Computed values

Compound, Symmetry, System, Method, Remark, Surface energy [J/m2]
PbSr2, Pnma, "(001) surface plane, 5.0 Å thick", SevenNet-0 (machine-learned potential), -, 0.3
KRhSe2, P-3m1, "(10-10) surface plane, 16.5 Å thick", LAK, doubtful: it includes the strain energy of another functional's geometry, 0.4
O2Sr, Immm, "(100) surface plane, 18.9 Å thick", DFT (PBEsol), -, 0.8
Se4SnTa2, Imm2, "(100) surface plane, 8.5 Å thick", HISS, doubtful: it includes the strain energy of another functional's geometry, 0.9
AgCo3Ni2, P-6m2, "(11-20) surface plane, 6.4 Å thick", PET-OMat-S (machine-learned potential), -, 1.8
Bi5GePt3, P31m, "(10-10) surface plane, 22.7 Å thick", HSE12, doubtful: it includes the strain energy of another functional's geometry, 0.7
Mg3Rh2Zn4, C2/m, "(001) surface plane, 7.7 Å thick", DFT (PBEsol), -, 1.0
ordered Zr0.5Ti0.5Si2, Pmma, "(100) surface plane, 7.2 Å thick", PET-OMat-S (machine-learned potential), -, 1.6
In2SnTi5, I4/mmm, "(100) surface plane, 6.2 Å thick", DFT (PBEsol), -, 1.6
GaAlAs2, P-3m1, "(11-20) surface, 9.4 Å film", MACE-MPA-0 (machine-learned potential), doubtful: the cell's symmetry or starting geometry may have kept it from a lower structure, 0.3
MnRh3Ti4, P4/mmm, "(110) surface plane, 4.2 Å thick", PET-OMat-S (machine-learned potential), -, 1.9
Ca2N5W2, C2/m, "(001) surface plane, 11.4 Å thick", DFT (r2SCAN), -, 0.8
Ni5Pt3, P4/mmm, "(110) surface plane, 3.8 Å thick", DFT (PBEsol), -, 2.4
FO3PSr, P2_1/c, "(001) surface plane, 3.4 Å thick", hybrid DFT (HSE06), -, 0.3
AlCu2Ni3, P-3m1, "(0001) surface plane, 18.5 Å thick", r²SCAN+rVV10, -, 2.4
wolframite-type InNbO4, -, "(001) surface plane, 7.7 Å thick", MACE-MPA-0 (machine-learned potential), -, 1.1
AuRbSe, Cmcm, "(100) surface plane, 6.8 Å thick", DFT-LDA, doubtful: it includes the strain energy of another functional's geometry, 0.3
CaGeO3 perovskite, Pnma, "(100) surface plane, 8.0 Å thick", vdW-DF3-opt2, doubtful: it includes the strain energy of another functional's geometry, 1.3
Ba2NiZn, R3m, "(11-20) surface plane, 6.5 Å thick", DFT (r2SCAN), -, 0.5
Ga2In2Mg7, C2/m, "(100) surface plane, 10.3 Å thick", WC, doubtful: it includes the strain energy of another functional's geometry, 0.8
RuSi2Ti2, P4/mbm, "(100) surface plane, 6.1 Å thick", PET-MAD-S 1.6 (machine-learned potential), -, 2.5
BeNaP, P-6m2, "(11-20) surface plane, 14.6 Å thick", DFT-LDA, doubtful: it includes the strain energy of another functional's geometry, 1.1
Ni4PdS8, F-43m, "(001) surface plane, 14.2 Å thick", WC, doubtful: it includes the strain energy of another functional's geometry, 0.5
CoNi3, R-3m, "(10-10) surface plane, 4.9 Å thick", DFT (r2SCAN), -, 2.5